First-principles data

- gaseous AlBr, name: aluminium monobromide: G0W0@ωB97X-D3(BJ)//ωB97X-D3(BJ) (remark: not checked against measurements) vertical ionization energy from occupied level 2 (counted from the HOMO, degenerate levels as one) 10.9 eV, vertical ionization energy from occupied level 3 (counted from the HOMO, degenerate levels as one) 13.4 eV, vertical ionization energy from occupied level 4 (counted from the HOMO, degenerate levels as one) 23.6 eV
- Al(111) clean surface, reaction O2 → O* + O* (dissociative adsorption), 1.10 nm² surface cell: RPBE//r²SCAN+rVV10 (remark: not checked against measurements) energy change on going from the separated reactants to the product -7.39 eV, energy of the product at the best site found, relative to the separated reactants -8.05 eV
- Si3Ge (P-4m2) with C on 0.521% of the Si sites (1.9×10²⁰ cm⁻³), ordered alloy, periodic array of neutral dopants, site beside 4 Si, at the undoped r2SCAN lattice, site symmetry -42m, no spin-orbit coupling: TASK on r²SCAN geometries (remark: not checked against measurements; another form is close in energy, and other methods may prefer it) VBM shift upon doping, with host-core alignment -0.002 eV, valence-band-edge spectral weight after doping 99 %, C character at the top of the valence band 0.3 %, CBM shift upon doping, with host-core alignment -0.009 eV, CBM spectral weight 99 %, C share of the CB edge 0.0 %
- reaction Ir(C2H4)2(acac)* + O* → Ir(CH3C(O)CC(CH3)O)(C2H4)2* + OH* on Ir(111) precovered with 7.4 O per nm², 1.61 nm² cell, acac: acetylacetonate: RPBE//rev-vdW-DF2 (remark: the clean surface's cell may differ in width) coverage-induced shift of the transition-state energy from its clean-surface value, both relative to the gas phase 1.99 eV
- 2H-AlN, complex formed by a sulfur-on-nitrogen substitution and a scandium-on-aluminum substitution, charge +1, atom: Al with 3 N at 1.85 to 1.86 Å and 1 S at 2.20 Å, 2.2 Å from the defect: HSE06 ΔSCF on r²SCAN geometries (remark: such values missed their lab check, which had only other elements) ΔEB(Al 2p) relative to the perfect crystal 0.65 eV
- 2H-MoTe2 [P63/mmc], iron interstitial: HSE06 (remark: a lower state may be missing; a charge may not be stable; a further charge may be stable; this method missed its lab check) upper limit of the stable charge-state range 2 e, lowest thermodynamically stable charge state -2 e
- amorphous In-Ga-Zn oxide (In:Ga:Zn = 1:4:1), Ga atom (bonded to 4 O; 2.82 Å from the defect) at an O vacancy holding one H (charge +1; as H on metal; the missing O was bonded to 1 In, 2 Ga and 1 Zn; nearest metals Ga at 1.8 Å, In at 2.3 Å, Ga at 2.8 Å, Zn at 2.9 Å and Zn at 3.2 Å): r2SCAN (remark: such values missed their lab check; a learned potential made the glass) ⁷¹Ga quadrupole coupling constant (C_Q) 16.4 MHz, η (EFG) 0.65
- Ni(tmeda)Cl2 adsorbed on Al/Ni-terminated NiAl(110) precovered with 21.9 Ni per nm², 1.64 nm² cell, tmeda: tetramethylethylenediamine: optB88-vdW//rev-vdW-DF2 (remark: the same calculation in rev-vdW-DF2 missed its lab check on clean surfaces; the program warned about an electronic state; an adsorbed state may be short-lived) adsorption energy, with more negative values meaning stronger binding -2.76 eV, change in adsorbate binding energy from the clean surface (positive = weakened, negative = strengthened) -1.00 eV
- bcc W Σ9 (114)[1-10] symmetric tilt grain boundary, F diffusion: r2SCAN (remark: this method missed its lab check) E(substitutional F) − E(most stable F state there) 1.04 eV, E(F_i) − E(most stable F state there) 0.00 eV
- H-terminated Si0.5Ge0.5(100)-(2×1) with one H per dimer atom, etch step (*Ge)2(*SiH)Ge• + CH3Cl(g) → (*Ge)2(*SiH)GeCl + CH3(g) (the dangling bond taking Cl from CH3Cl), 1.22 nm² surface cell: r²SCAN+rVV10 (remark: one random arrangement of the alloy) ZPE correction to Ea (adsorbed state → TS) -0.08 eV, zero-point energy correction to the TS energy with respect to the isolated reactants -0.07 eV, ΔE_ZPE of adsorption into the pre-reaction state 0.01 eV, ZPE(separated products) − ZPE(separated reactants) -0.18 eV
- a free-standing (111) film of 6 cation layers cut from polar orthorhombic (Pca21) HfO2, polar axis c, with 1 × (OH⁻ added on the positive face and H⁺ added on the negative face), doped with 2 Al for Hf and 1 O vacancy per 45 Å² cell, dopants in the outermost cation layer at the polarization's negative face: r²SCAN+rVV10 (remark: not checked against measurements; includes a lasting rearrangement of the host) mean doping-induced bond-vector change in cation layer 1 from the positive polar face 0.00 angstrom, mean doping-induced bond-vector change in cation layer 2 from the positive polar face 0.00 angstrom, mean doping-induced bond-vector change in cation layer 3 from the positive polar face 0.01 angstrom, mean doping-induced bond-vector change in cation layer 4 from the positive polar face 0.03 angstrom, mean doping-induced bond-vector change in cation layer 5 from the positive polar face 0.12 angstrom, mean doping-induced bond-vector change in cation layer 6 from the positive polar face 0.69 angstrom
- solid Cr(C7H9O2)3 (C7H9O2 has SMILES CC(=O)C1=C([O-])CCC1), molecular crystal, space group P21/c, Z = 4 in the primitive cell, hypothetical structure based on the Al analogue: r²SCAN+rVV10//rev-vdW-DF2 (remark: the same calculation in rev-vdW-DF2 missed its lab check on differences between like compounds) static-lattice sublimation energy 197.9 kJ/mol, ΔH_subl at 298 K (est., static energy less 2RT) 193.0 kJ/mol